First-principles data

amorphous InGaZnO₄, O atom (bonded to 2 Ga and 1 Zn; 3.28 Å from the defect) at an O vacancy (charge 0; the missing O was bonded to 1 In and 2 Ga; nearest metals Ga at 1.6 Å, Ga at 1.8 Å, In at 2.3 Å, Zn at 2.9 Å and Zn at 3.0 Å) by r2SCAN meta-GGA (remark: not checked against measurements; a learned potential made the glass; with the core hole its sign may differ) → initial-state O 1s core-level binding energy shift relative to the O average in the defect-free film 0.37 eV, initial-state oxygen 1s core-electron binding energy minus that of the same atom without the defect 0.17 eV
amorphous SiO₂ with 4.1 × 10¹⁴ OH groups/cm², reaction O-H* + SiH2Me2 → O-SiHMe2* + H2 (first ligand exchange), 1.45 nm² cell by rev-vdW-DF2//r²SCAN+rVV10 (remark: r2SCAN+rVV10 missed its lab check on barriers; one patch of a glass that a learned potential made) → E_act (adsorbed reactants → TS) 1.49 eV, E(TS) − E(separated reactants) 0.88 eV, reverse activation barrier E_a,r with respect to the adsorbed products 2.20 eV, overall E_a (max. rise from any state to a later state, incl. desorption) 1.49 eV